Q: What does r2SCAN give for an O atom (bonded to 1 In and 3 Zn; 3.94 Å from the defect) at an O vacancy holding one H (charge +1; as H on metal; the missing O was bonded to 1 Ga and 2 Zn; nearest metals Zn at 2.1 Å, Ga at 2.2 Å, Zn at 2.5 Å, Zn at 3.3 Å and Ga at 3.8 Å) in reduced-density amorphous InGaZnO<sub>4</sub> (ρ = 5.53 g cm⁻³) (remark: such values missed their lab check; a learned potential made the glass; includes a lasting rearrangement of the glass)?
A: The C_Q(¹⁷O) is 1.74 MHz and the asymmetry parameter of the nuclear quadrupole interaction is 0.65.